Relaxed structures from a DFT study of interstitial H in amorphous In-W oxide (In:W = 14:1)

They can include metastable forms and reference structures, such as a clean host or a free molecule. Learned potentials proposed many of the starting structures, and made any amorphous part.

A periodic cell (HIn56O96W4, charge +1), relaxed in r2SCAN:
157
Lattice="12.7245 0 0 0 12.7245 0 0 0 12.7245" pbc="T T T"
In 11.57 1.832 0.066
O 4.293 6.526 0.122
O 7.931 0.1 0.214
O 0.907 2.769 0.172
O 4.007 3.85 0.305
In 2.089 0.963 0.417
In 5.698 12.694 0.433
O 11.061 3.76 0.489
In 2.069 6.396 0.529
In 8.859 4.31 0.603
O 6.8 4.996 0.582
O 12.656 5.918 0.755
W 6.203 6.913 0.847
O 1.231 10.452 0.818
O 3.701 12.402 0.865
In 12.248 11.802 1.129
O 11.237 8.372 1.173
O 5.618 8.542 1.448
O 10.98 0.697 1.741
O 8.372 10.279 1.725
O 8.577 2.554 1.768
In 0.229 4.014 1.804
O 7.679 7.095 1.861
In 10.87 6.448 1.989
In 0.329 9.013 2.043
O 1.211 0.071 2.116
W 3.916 3.721 2.111
O 2.192 4.926 2.069
In 8.385 0.512 2.206
O 2.709 2.389 2.221
O 1.676 7.569 2.222
O 5.132 5.692 2.391
O 6.308 12.284 2.408
O 5.296 2.656 2.519
O 9.348 5.071 2.641
In 2.921 11.4 2.551
In 6.445 10.065 2.725
O 11.798 10.538 2.833
In 9.738 9.963 3.318
O 12.219 5.394 3.363
O 4.489 10.259 3.406
O 12.66 2.652 3.478
O 10.032 7.753 3.56
In 8.404 3.332 3.68
In 1.602 1.372 3.796
In 8.257 6.56 3.78
O 1.781 10.065 3.801
O 9.524 12.245 3.765
In 11.158 0.956 3.85
O 3.801 4.469 3.9
In 1.395 6.304 3.87
O 3.41 0.273 4.048
In 5.451 0.913 3.952
O 7.523 1.395 4.033
W 4.868 6.24 4.186
O 3.425 7.29 4.258
O 6.228 7.391 4.279
O 7.792 10.061 4.409
O 0.165 0.058 4.739
O 10.218 2.727 4.735
O 7.49 4.835 4.784
In 0.071 10.589 4.797
O 0.221 7.774 5.014
In 12.001 4.104 5.071
In 3.53 9.501 5.05
O 10.805 9.792 5.268
In 8.018 12.246 5.329
In 10.801 7.54 5.53
O 1.355 4.908 5.561
O 4.842 2.153 5.69
O 5.954 12.311 5.661
O 1.967 2.122 5.796
In 3.436 3.757 5.777
O 4.905 5.497 5.832
O 8.544 7.246 5.836
O 10.803 0.275 6.324
In 3.36 0.62 6.344
O 10.929 5.489 6.266
In 7.582 9.046 6.319
O 3.254 11.215 6.368
O 5.494 9.329 6.473
O 8.098 1.083 6.731
In 9.847 2.1 6.702
In 7.38 5.654 6.746
O 2.766 8.442 6.72
In 0.109 0.642 6.862
In 0.899 7.489 6.947
O 0.134 10.889 6.905
O 12.157 2.771 6.982
O 8.539 10.891 6.996
In 10.653 11.01 6.962
In 6.314 1.866 7.252
In 5.241 11.282 7.343
O 11.401 7.878 7.558
In 1.134 3.875 7.705
O 6.529 3.943 7.687
O 3.204 4.033 7.793
O 1.859 0.247 7.912
O 4.735 0.651 8.045
O 5.95 6.689 7.96
In 4.469 8.205 8.011
In 1.987 10.636 8.051
O 0.562 5.835 8.24
In 10.839 5.923 8.404
O 8.066 8.577 8.388
O 9.585 2.933 8.505
O 8.683 5.771 8.614
In 4.815 4.979 8.768
O 1.11 8.625 8.838
O 3.952 10.18 8.806
O 11.991 0.547 9.041
O 10.649 10.638 9.029
O 6.397 11.023 9.141
In 8.449 10.394 9.229
In 11.839 8.974 9.316
O 6.851 1.908 9.447
In 7.941 3.892 9.399
O 3.525 6.721 9.397
In 11.396 2.543 9.461
O 0.903 2.775 9.566
In 7.256 7.188 9.723
In 1.255 0.555 9.947
O 11.261 4.514 9.925
In 1.417 6.762 9.924
O 5.594 8.625 10
O 1.314 11.19 9.998
In 4.78 1.456 10.055
O 6.388 5.241 10.245
O 4.284 3.537 10.323
O 11.499 7.11 10.333
W 5.164 10.588 10.528
O 8.76 12.055 10.481
In 10.904 12.231 10.54
O 4.383 12.168 10.573
In 8.067 1.269 11.14
O 10.365 1.526 11.107
O 8.936 9.214 11.127
O 2.777 1.399 11.162
In 2.274 3.436 11.152
In 4.163 7.691 11.212
O 1.412 5.26 11.38
O 12.177 9.463 11.379
O 8.124 3.371 11.485
O 3.785 9.777 11.526
In 1.629 9.939 11.585
In 11.74 5.269 11.741
O 1.982 7.854 11.659
H 11.644 10.221 11.805
O 5.848 1.633 11.931
In 5.89 3.85 11.852
O 6.323 10.842 11.935
O 0.181 0.269 12.027
O 6.801 7.357 11.956
In 10.425 8.086 12.003
In 8.588 10.839 12.446
O 10.748 11.25 12.413
O 9.938 6.133 12.662

A periodic cell (HIn56O96W4, charge +1), relaxed in HSE06:
157
Lattice="12.7245 0 0 0 12.7245 0 0 0 12.7245" pbc="T T T"
In 11.591 1.831 0.047
O 4.298 6.555 0.141
O 7.928 0.113 0.224
O 0.917 2.768 0.162
O 4.043 3.846 0.324
In 2.091 0.959 0.414
In 5.687 12.69 0.425
O 11.062 3.751 0.46
In 2.049 6.403 0.521
In 8.848 4.29 0.619
O 6.794 4.984 0.576
O 12.639 5.908 0.717
O 1.194 10.426 0.784
W 6.205 6.904 0.853
O 3.7 12.404 0.871
In 12.268 11.802 1.108
O 11.196 8.337 1.163
O 5.664 8.537 1.458
O 11.035 0.698 1.714
O 8.381 10.31 1.745
O 8.611 2.543 1.801
In 0.233 4.018 1.777
O 7.665 7.048 1.879
O 2.186 4.929 2.026
In 10.86 6.425 1.989
In 0.283 8.998 1.985
O 1.238 0.05 2.118
W 3.9 3.729 2.114
In 8.337 0.515 2.226
O 2.701 2.4 2.217
O 1.611 7.555 2.225
O 5.116 5.681 2.397
O 6.288 12.292 2.401
O 5.262 2.681 2.567
O 9.35 5.06 2.644
In 2.952 11.419 2.576
In 6.451 10.075 2.74
O 11.793 10.523 2.808
O 12.219 5.381 3.342
In 9.736 9.967 3.333
O 4.496 10.245 3.419
O 12.669 2.659 3.451
O 10.029 7.743 3.573
In 8.436 3.319 3.704
In 11.164 0.994 3.79
In 1.601 1.368 3.784
In 8.262 6.545 3.794
O 1.796 10.106 3.825
O 9.523 12.289 3.767
O 3.735 4.493 3.893
In 1.372 6.301 3.882
O 3.42 0.281 4.049
In 5.449 0.919 3.974
O 7.504 1.405 4.031
W 4.836 6.24 4.174
O 3.403 7.291 4.283
O 6.211 7.352 4.267
O 7.8 10.068 4.415
O 0.123 0.089 4.729
O 10.242 2.706 4.753
O 7.584 4.817 4.825
In 0.066 10.633 4.763
O 0.219 7.732 5.043
In 12.009 4.104 5.064
In 3.511 9.52 5.062
O 10.826 9.801 5.256
In 8.038 12.252 5.348
O 1.331 4.863 5.538
In 10.807 7.531 5.529
O 4.835 2.149 5.705
O 5.981 12.316 5.676
O 1.981 2.096 5.771
In 3.424 3.741 5.76
O 4.939 5.459 5.783
O 8.528 7.258 5.843
O 10.945 5.492 6.268
In 7.595 9.056 6.338
O 10.815 0.252 6.418
In 3.361 0.623 6.357
O 3.281 11.232 6.383
O 5.516 9.335 6.495
O 8.099 1.12 6.704
In 9.872 2.079 6.719
In 7.372 5.648 6.746
O 2.761 8.48 6.748
In 0.112 0.658 6.857
O 0.161 10.867 6.874
O 12.179 2.773 6.979
In 0.879 7.549 6.974
O 8.565 10.881 6.998
In 10.684 10.98 6.976
In 6.316 1.868 7.252
In 5.251 11.287 7.344
O 11.387 7.879 7.558
In 1.124 3.913 7.704
O 6.52 3.937 7.693
O 3.194 4.078 7.762
O 1.844 0.245 7.904
O 5.933 6.68 7.946
O 4.743 0.665 8.047
In 4.481 8.221 8.016
In 1.991 10.644 8.047
O 0.603 5.873 8.236
In 10.803 5.927 8.395
O 8.062 8.576 8.417
O 9.604 2.94 8.506
O 8.663 5.749 8.599
In 4.815 4.967 8.765
O 3.958 10.182 8.803
O 1.081 8.615 8.875
O 10.651 10.616 9.037
O 12.008 0.554 9.076
O 6.398 11.011 9.139
In 8.449 10.392 9.249
In 11.803 8.928 9.348
In 7.936 3.874 9.39
O 3.573 6.736 9.412
O 6.859 1.905 9.45
In 11.408 2.547 9.465
O 0.917 2.779 9.543
In 7.224 7.169 9.699
In 1.262 0.547 9.945
O 11.331 4.527 9.888
In 1.502 6.746 9.904
O 5.597 8.628 10.014
O 1.339 11.189 9.991
In 4.787 1.462 10.056
O 6.388 5.227 10.232
O 4.279 3.531 10.32
O 11.319 7.113 10.329
W 5.159 10.598 10.519
O 8.76 12.069 10.477
O 4.39 12.171 10.545
In 10.889 12.235 10.525
In 8.066 1.27 11.145
O 10.38 1.53 11.102
In 2.256 3.426 11.134
O 2.773 1.399 11.155
In 4.18 7.711 11.235
O 8.918 9.264 11.171
O 1.45 5.268 11.364
O 12.169 9.427 11.386
O 8.121 3.363 11.483
O 3.782 9.789 11.507
In 1.617 9.925 11.561
In 11.69 5.282 11.726
O 1.998 7.852 11.651
In 5.893 3.847 11.845
H 11.649 10.191 11.791
O 5.85 1.625 11.926
O 6.302 10.87 11.922
O 0.217 0.277 12.041
O 6.806 7.335 11.971
In 10.345 8.069 12.019
O 10.768 11.267 12.388
In 8.611 10.876 12.47
O 9.911 6.11 12.678

A periodic cell (HIn56O96W4, charge -1), relaxed in r2SCAN:
157
Lattice="12.7245 0 0 0 12.7245 0 0 0 12.7245" pbc="T T T"
In 11.477 1.688 0.023
O 4.551 6.585 0.031
H 9.036 9.098 0.046
O 7.689 0.07 0.102
O 0.851 2.707 0.106
In 5.544 0.183 0.387
In 1.996 0.925 0.401
O 11.019 3.659 0.412
O 4.111 3.902 0.427
In 1.921 6.401 0.476
In 8.884 4.285 0.582
O 6.866 5.109 0.601
O 12.607 5.812 0.727
W 6.353 7.045 0.711
O 1.197 10.432 0.806
O 3.612 12.436 0.884
O 11.496 8.336 1.152
In 12.201 11.732 1.17
O 5.729 8.678 1.318
O 8.531 2.449 1.697
In 0.134 3.941 1.742
O 11.037 0.736 1.827
O 2.107 4.859 1.876
O 7.687 7.168 1.936
O 8.338 10.756 1.877
In 10.888 6.481 1.954
In 8.347 0.354 2.149
O 1.17 0.05 2.157
O 2.692 2.363 2.191
W 3.779 3.809 2.18
O 1.765 7.491 2.246
In 0.462 9.016 2.166
O 5.024 5.708 2.444
O 6.125 12.377 2.353
O 9.382 5.018 2.592
In 2.902 11.446 2.581
In 6.372 10.176 2.683
O 5.153 2.881 2.904
O 11.794 10.507 2.894
O 12.234 5.394 3.321
In 9.711 10.014 3.357
O 4.427 10.249 3.396
O 12.676 2.682 3.485
O 10.018 7.774 3.508
In 8.417 3.246 3.605
In 1.598 1.406 3.812
In 8.289 6.479 3.765
O 1.759 10.057 3.798
O 9.553 12.242 3.845
In 11.17 0.932 3.898
O 3.321 4.709 3.937
In 1.426 6.231 3.889
In 5.418 0.942 3.976
O 7.511 1.319 3.971
O 3.38 0.289 4.107
W 4.847 6.349 4.138
O 6.2 7.483 4.254
O 7.719 10.074 4.339
O 3.391 7.365 4.433
O 10.218 2.707 4.681
O 0.195 0.08 4.782
O 7.678 4.741 4.812
In 0.062 10.575 4.833
In 11.974 4.111 5.022
O 0.19 7.807 5.004
In 3.502 9.525 5.101
O 10.774 9.752 5.281
In 7.984 12.295 5.324
In 10.763 7.521 5.496
O 5.162 5.326 5.582
O 2.049 2.297 5.747
In 3.641 3.757 5.735
O 1.126 5.126 5.715
O 5.918 12.302 5.671
O 4.892 2.102 5.765
O 8.493 7.238 5.772
O 10.759 5.399 6.129
In 7.449 9.04 6.146
O 10.759 0.323 6.296
In 3.314 0.664 6.394
O 5.35 9.334 6.381
O 3.18 11.246 6.42
O 8.088 1.148 6.701
In 9.836 2.173 6.657
In 7.347 5.608 6.716
O 2.663 8.52 6.827
In 0.038 0.573 6.92
In 0.869 7.312 6.928
O 8.47 10.902 6.888
O 0.113 10.957 6.895
In 10.579 11.058 6.872
O 12.135 2.752 6.962
In 5.193 11.282 7.347
In 6.315 1.828 7.356
O 11.297 7.649 7.547
In 1.184 3.815 7.613
O 6.507 3.904 7.746
O 3.241 4.15 7.701
O 5.846 6.606 7.844
O 1.835 0.447 7.879
In 4.508 8.203 8.033
In 1.942 10.412 8.034
O 4.7 0.657 8.142
In 10.811 5.668 8.235
O 7.676 8.65 8.16
O 0.482 5.714 8.295
O 9.594 2.989 8.467
O 8.664 5.744 8.53
In 4.792 5.037 8.832
O 0.884 8.59 8.791
O 4.008 10.202 8.844
O 10.583 10.625 8.845
O 11.987 0.459 9.082
In 8.437 10.316 9.088
O 6.389 11.046 9.08
In 11.498 8.787 9.303
In 7.932 3.899 9.422
O 3.417 6.77 9.387
O 6.904 1.838 9.505
In 11.373 2.466 9.469
O 0.876 2.774 9.544
In 7.492 7.26 9.714
In 1.265 0.551 9.908
O 11.161 4.469 9.921
O 1.518 11.223 9.926
In 1.257 6.797 9.959
O 5.609 8.493 9.974
In 4.81 1.47 10.148
O 9.373 8.472 10.2
O 4.259 3.587 10.333
O 6.436 5.318 10.257
W 5.274 10.507 10.541
O 8.825 11.82 10.519
O 11.895 7.095 10.625
In 11.061 11.88 10.611
O 10.341 1.396 11.035
O 4.928 12.239 11.023
In 8.162 1.205 11.11
O 2.801 1.362 11.136
In 2.234 3.405 11.115
O 11.959 9.85 11.116
In 4.059 7.747 11.174
O 1.543 5.274 11.388
O 8.166 3.364 11.475
O 3.775 9.863 11.458
In 1.373 9.955 11.519
In 11.629 5.268 11.722
O 1.957 7.918 11.701
O 6.602 10.279 11.703
In 5.89 3.991 11.882
O 7.156 7.49 11.948
O 0.201 0.182 11.999
O 5.773 1.897 12.021
In 10.507 8.238 12.021
In 8.591 10.845 12.483
O 10.547 11.631 12.648
O 9.935 6.179 12.69

A periodic cell (HIn56O96W4, charge -1), relaxed in HSE06:
157
Lattice="12.7245 0 0 0 12.7245 0 0 0 12.7245" pbc="T T T"
O 7.679 0.102 0.092
O 0.834 2.697 0.086
H 9.076 9.162 0.077
In 5.532 0.214 0.376
In 1.997 0.934 0.411
O 10.988 3.632 0.374
O 4.149 3.894 0.432
In 1.781 6.417 0.485
In 8.879 4.256 0.608
O 6.905 5.138 0.578
W 6.475 7.091 0.648
O 12.546 5.744 0.703
O 1.168 10.4 0.794
O 3.615 12.443 0.877
In 12.212 11.731 1.147
O 11.523 8.282 1.159
O 5.849 8.71 1.267
O 8.547 2.439 1.749
In 0.14 3.907 1.729
O 11.096 0.738 1.804
O 2.104 4.834 1.779
O 7.738 7.153 1.939
O 8.355 10.804 1.885
In 10.883 6.453 1.971
O 1.195 0.009 2.155
In 8.285 0.359 2.168
O 2.648 2.375 2.179
W 3.755 3.822 2.158
In 0.457 9.021 2.179
O 1.675 7.436 2.294
O 6.107 12.384 2.342
O 4.947 5.63 2.459
O 9.382 5.001 2.612
In 2.934 11.446 2.581
In 6.38 10.19 2.679
O 5.079 2.858 2.91
O 11.779 10.51 2.87
O 12.243 5.359 3.312
In 9.706 10.027 3.375
O 4.425 10.204 3.376
O 12.66 2.655 3.46
O 10.03 7.761 3.526
In 8.424 3.241 3.645
In 11.155 0.964 3.849
In 1.595 1.378 3.786
In 8.288 6.474 3.776
O 1.749 10.062 3.805
O 3.219 4.697 3.92
O 9.54 12.28 3.863
In 5.395 0.954 3.989
O 7.477 1.331 3.979
In 1.396 6.193 3.969
O 3.384 0.265 4.081
W 4.799 6.285 4.141
O 6.17 7.383 4.24
O 7.724 10.031 4.318
O 3.375 7.332 4.48
O 10.22 2.689 4.723
O 0.139 0.111 4.772
O 7.704 4.742 4.837
In 0.062 10.674 4.79
In 11.965 4.077 5.01
O 0.199 7.683 5.079
In 3.51 9.518 5.104
O 10.819 9.754 5.262
In 7.993 12.329 5.349
O 5.11 5.223 5.533
In 10.769 7.51 5.499
O 2.004 2.16 5.745
In 3.489 3.721 5.712
O 1.13 4.871 5.672
O 5.937 12.303 5.669
O 4.829 2.107 5.772
O 8.481 7.239 5.774
O 10.789 5.403 6.125
In 7.458 9.043 6.151
O 10.767 0.306 6.38
In 3.316 0.642 6.412
O 5.364 9.333 6.386
O 3.229 11.251 6.408
O 8.057 1.197 6.69
In 9.842 2.141 6.699
In 7.319 5.614 6.714
In 0.054 0.605 6.924
O 2.659 8.595 6.862
O 0.139 10.948 6.86
O 8.498 10.896 6.859
In 10.612 11.033 6.869
O 12.122 2.732 7.047
In 0.829 7.508 7.028
In 6.281 1.863 7.342
In 5.22 11.285 7.34
O 11.269 7.678 7.567
In 1.136 3.893 7.661
O 6.497 3.916 7.75
O 3.208 4.141 7.691
O 5.786 6.598 7.78
O 1.83 0.327 7.899
In 4.507 8.224 8.046
In 1.966 10.511 8.048
O 4.707 0.673 8.147
In 10.778 5.683 8.202
O 7.71 8.652 8.161
O 0.527 5.82 8.259
O 9.588 3.002 8.482
O 8.649 5.746 8.523
In 4.766 5.04 8.808
O 4.035 10.227 8.846
O 10.584 10.62 8.838
O 0.867 8.654 8.863
O 12.015 0.463 9.121
In 8.446 10.329 9.081
O 6.41 11.038 9.056
In 11.385 2.475 9.446
In 7.909 3.9 9.415
O 3.415 6.798 9.397
In 11.463 8.78 9.352
O 6.905 1.849 9.503
O 0.893 2.783 9.54
In 7.507 7.272 9.707
In 1.276 0.547 9.931
O 11.247 4.5 9.852
In 1.259 6.811 9.985
O 5.622 8.485 9.963
O 1.563 11.227 9.971
In 4.818 1.486 10.152
O 6.429 5.331 10.229
O 9.403 8.471 10.212
O 4.258 3.599 10.321
W 5.297 10.513 10.529
O 8.835 11.833 10.508
In 11.053 11.888 10.592
O 11.916 7.107 10.682
O 10.342 1.424 11.011
O 4.956 12.238 11.009
In 8.17 1.224 11.096
O 2.804 1.378 11.138
In 2.234 3.413 11.11
O 11.941 9.868 11.13
In 4.073 7.743 11.181
O 1.596 5.293 11.383
O 8.16 3.375 11.471
O 3.837 9.845 11.455
In 1.335 9.938 11.514
O 6.648 10.29 11.649
In 11.542 5.258 11.704
O 1.981 7.925 11.735
In 5.894 4.026 11.873
O 7.318 7.524 11.916
O 0.225 0.183 12.014
O 5.761 1.922 12.015
In 10.491 8.233 12.057
In 8.608 10.898 12.486
O 10.558 11.681 12.624
In 11.48 1.673 12.72
O 9.916 6.175 12.706
O 4.74 6.607 12.702

A periodic cell (In56O96W4), relaxed in r2SCAN:
156
Lattice="12.7245 0 0 0 12.7245 0 0 0 12.7245" pbc="T T T"
O 7.761 0.021 0.149
In 11.537 1.772 0.07
O 0.877 2.717 0.141
O 4.343 6.531 0.07
In 5.6 0.104 0.411
In 2.015 0.908 0.409
O 11.056 3.74 0.439
O 4.03 3.863 0.37
In 2.052 6.38 0.477
In 8.895 4.335 0.56
O 6.836 5.033 0.588
O 12.664 5.895 0.726
W 6.234 6.951 0.795
O 1.235 10.46 0.827
O 3.655 12.441 0.92
O 11.426 8.413 1.172
In 12.198 11.737 1.175
O 5.602 8.559 1.411
O 8.566 2.514 1.688
O 8.337 10.29 1.748
O 11.005 0.724 1.799
In 0.175 3.998 1.761
In 10.883 6.502 1.925
O 7.666 7.123 1.877
O 2.142 4.901 2
In 8.377 0.454 2.134
O 1.173 0.067 2.162
O 2.683 2.367 2.215
W 3.84 3.738 2.156
O 1.768 7.545 2.194
In 0.458 9.042 2.153
O 5.114 5.697 2.395
O 6.246 12.301 2.371
O 9.372 5.06 2.578
In 2.903 11.441 2.599
O 5.234 2.74 2.696
In 6.421 10.074 2.706
O 11.813 10.513 2.92
O 12.213 5.416 3.321
In 9.724 9.965 3.321
O 4.478 10.281 3.411
O 12.678 2.691 3.49
O 10.038 7.754 3.525
In 8.426 3.289 3.606
O 9.514 12.214 3.733
In 1.592 1.407 3.837
In 1.415 6.279 3.807
In 8.287 6.525 3.757
O 1.787 10.062 3.817
In 11.167 0.908 3.891
O 3.595 4.585 3.918
In 5.458 0.899 3.956
O 7.537 1.352 3.969
O 3.395 0.305 4.107
W 4.885 6.303 4.13
O 6.234 7.452 4.225
O 3.434 7.33 4.29
O 7.765 10.067 4.399
O 10.22 2.706 4.687
O 0.199 0.055 4.79
O 7.612 4.787 4.78
In 0.068 10.504 4.867
In 11.976 4.125 5.026
O 0.212 7.865 4.974
In 3.564 9.498 5.068
O 10.748 9.761 5.3
In 8.001 12.247 5.294
In 10.801 7.53 5.514
O 1.227 5.183 5.643
O 4.936 2.098 5.736
O 5.101 5.45 5.715
O 5.941 12.294 5.664
O 2.077 2.302 5.785
In 3.69 3.754 5.782
O 8.521 7.236 5.807
O 10.841 5.439 6.198
O 10.748 0.27 6.26
In 7.567 9.038 6.296
In 3.35 0.643 6.369
O 3.248 11.211 6.383
O 5.477 9.311 6.462
O 8.11 1.108 6.674
In 9.856 2.139 6.666
In 7.382 5.612 6.729
O 2.788 8.409 6.711
In 0.992 7.239 6.833
In 0.028 0.544 6.915
O 12.159 2.724 6.913
O 0.098 10.893 6.942
In 10.554 11.029 6.927
O 8.45 10.906 6.976
In 6.351 1.813 7.339
In 5.255 11.272 7.351
O 11.386 7.735 7.548
In 1.191 3.769 7.603
O 6.534 3.907 7.721
O 3.244 4.119 7.736
O 1.846 0.323 7.849
O 5.946 6.644 7.947
In 4.482 8.183 8.02
In 2.012 10.529 8.019
O 4.72 0.638 8.115
O 0.533 5.7 8.253
In 10.871 5.799 8.336
O 8.032 8.568 8.364
O 9.6 2.89 8.505
O 8.7 5.739 8.595
O 1.134 8.562 8.703
In 4.812 4.992 8.823
O 4.011 10.216 8.828
O 10.6 10.58 8.922
O 11.984 0.447 9.08
O 6.406 11.005 9.131
In 11.875 8.96 9.172
In 8.46 10.361 9.247
In 7.966 3.876 9.417
O 3.469 6.714 9.384
O 6.893 1.853 9.494
In 11.378 2.455 9.512
O 0.895 2.738 9.528
In 7.285 7.175 9.722
In 1.268 0.545 9.896
O 11.208 4.466 9.934
In 1.318 6.754 9.914
O 1.529 11.226 9.938
O 5.569 8.524 9.964
In 4.815 1.452 10.127
O 4.26 3.54 10.332
O 6.412 5.233 10.266
O 11.776 7.127 10.398
O 8.842 11.981 10.507
W 5.233 10.521 10.557
In 11.061 11.911 10.682
O 4.816 12.234 10.976
In 8.17 1.219 11.134
O 2.785 1.349 11.149
O 10.397 1.401 11.115
In 2.245 3.395 11.124
O 9.053 9.162 11.088
O 12.124 9.818 11.083
In 4.072 7.717 11.183
O 1.466 5.244 11.373
O 8.195 3.355 11.472
O 3.744 9.826 11.47
O 1.933 7.88 11.649
In 1.507 9.97 11.557
In 11.698 5.304 11.716
O 6.478 10.351 11.822
In 5.886 3.902 11.886
O 6.897 7.392 11.948
O 0.168 0.177 12.03
O 5.835 1.804 12.007
In 10.724 8.321 11.964
In 8.559 10.751 12.439
O 9.989 6.256 12.636
O 10.569 11.353 12.666

A periodic cell (HIn56O96W4, charge +1), relaxed in r2SCAN:
157
Lattice="12.7245 0 0 0 12.7245 0 0 0 12.7245" pbc="T T T"
In 11.605 1.804 0.031
O 10.492 11.429 0.05
O 4.296 6.514 0.079
O 7.928 0.031 0.222
O 0.891 2.717 0.153
In 2.108 0.951 0.422
O 11.047 3.739 0.438
O 4.084 3.815 0.368
H 10.117 12.241 0.431
In 5.688 12.657 0.421
In 2.038 6.378 0.484
In 8.881 4.334 0.579
O 6.812 4.999 0.57
O 12.649 5.895 0.734
W 6.2 6.914 0.8
O 1.236 10.416 0.817
O 3.705 12.399 0.884
O 11.382 8.416 1.163
In 12.349 11.77 1.208
O 5.58 8.529 1.413
O 11.066 0.705 1.743
O 8.552 2.552 1.739
O 8.306 10.17 1.715
In 0.182 4 1.77
In 10.879 6.495 1.941
O 7.64 7.086 1.865
O 2.159 4.885 1.989
In 0.43 9.014 2.15
O 1.262 0.075 2.152
In 8.301 0.53 2.216
O 2.714 2.365 2.222
W 3.871 3.747 2.155
O 1.747 7.53 2.207
O 5.105 5.687 2.395
O 6.279 12.281 2.415
O 9.369 5.075 2.598
In 2.951 11.434 2.597
O 5.254 2.752 2.718
In 6.422 10.012 2.739
O 11.815 10.528 2.887
O 12.217 5.405 3.327
In 9.725 9.963 3.291
O 4.489 10.262 3.426
O 12.669 2.675 3.481
O 10.03 7.76 3.523
In 8.414 3.333 3.648
O 9.501 12.23 3.701
In 1.608 1.422 3.839
In 1.411 6.274 3.828
In 8.272 6.548 3.76
O 1.785 10.066 3.797
In 11.162 0.922 3.861
O 3.606 4.591 3.928
In 5.45 0.91 3.973
O 7.52 1.396 4.039
O 3.403 0.301 4.106
W 4.876 6.306 4.139
O 6.223 7.466 4.212
O 3.43 7.338 4.281
O 7.786 10.065 4.401
O 10.212 2.707 4.691
O 0.197 0.064 4.758
O 7.558 4.825 4.784
In 0.069 10.53 4.84
In 11.965 4.12 5.031
O 0.202 7.85 4.969
In 3.537 9.491 5.07
O 10.756 9.771 5.267
In 8.003 12.234 5.3
In 10.792 7.537 5.513
O 4.931 2.119 5.728
O 1.221 5.162 5.656
O 5.062 5.499 5.75
O 5.945 12.284 5.652
O 2.073 2.299 5.791
In 3.68 3.769 5.797
O 8.518 7.244 5.814
O 10.755 0.256 6.238
O 10.832 5.445 6.196
In 7.553 9.032 6.299
In 3.349 0.644 6.364
O 3.241 11.21 6.372
O 5.465 9.302 6.466
O 8.128 1.06 6.717
In 9.859 2.115 6.669
In 7.379 5.631 6.748
O 2.749 8.406 6.715
In 0.949 7.248 6.845
In 0.035 0.546 6.898
O 12.151 2.718 6.91
O 0.09 10.901 6.917
In 10.558 11.016 6.909
O 8.447 10.889 6.98
In 6.366 1.825 7.304
In 5.245 11.268 7.339
In 1.181 3.775 7.598
O 11.375 7.745 7.552
O 6.533 3.915 7.713
O 3.237 4.11 7.76
O 1.848 0.306 7.851
O 5.937 6.653 7.985
In 4.456 8.162 8.012
In 1.977 10.521 7.994
O 4.74 0.642 8.056
O 0.508 5.701 8.261
In 10.852 5.798 8.332
O 8.007 8.56 8.377
O 9.601 2.891 8.501
O 8.69 5.742 8.604
O 1.095 8.565 8.733
In 4.819 4.978 8.837
O 3.958 10.152 8.782
O 10.571 10.579 8.909
O 11.987 0.453 9.064
In 11.838 8.962 9.204
In 8.42 10.375 9.212
O 6.369 11.014 9.163
In 7.965 3.869 9.416
O 3.468 6.71 9.397
O 6.898 1.852 9.474
In 11.379 2.457 9.5
O 0.886 2.733 9.518
In 7.257 7.177 9.744
In 1.28 0.527 9.896
O 11.192 4.466 9.942
In 1.308 6.747 9.912
O 1.41 11.187 9.912
O 5.555 8.594 10.031
In 4.806 1.436 10.069
O 4.285 3.504 10.341
O 6.416 5.206 10.277
O 11.73 7.148 10.419
W 5.073 10.56 10.505
O 8.834 11.934 10.55
In 11.059 11.918 10.63
O 4.349 12.167 10.564
In 8.154 1.191 11.133
O 10.407 1.356 11.117
In 2.241 3.409 11.096
O 8.957 9.15 11.111
O 11.977 9.883 11.142
O 2.756 1.383 11.159
In 4.05 7.709 11.198
O 1.442 5.238 11.373
O 8.164 3.316 11.491
O 3.665 9.793 11.468
In 1.429 9.946 11.539
O 1.878 7.869 11.648
In 11.694 5.298 11.722
O 5.856 1.605 11.943
In 5.919 3.801 11.876
O 6.853 7.375 11.948
O 0.16 0.138 12.039
In 10.627 8.261 11.975
O 6.227 10.799 11.952
In 8.373 10.677 12.42
O 9.965 6.235 12.642
